formula, space group, theory, elastic constant C44 [GPa], ν (Hill average), isotropic aggregate V_P [km s⁻¹], transverse acoustic velocity v_T in polycrystalline form [km s⁻¹], θ_D from elastic constants [K]
FeRh2Ga3, P4/mmm, PET-OMat-S (machine-learned potential), 76.79, 0.308, 5.360, 2.825, 396.8